First-principles data

LAK gives CsAuC2N2 (R-3) (remark: doubtful: it includes the strain energy of another functional's geometry) a heat of formation of -0.27 eV atom⁻¹.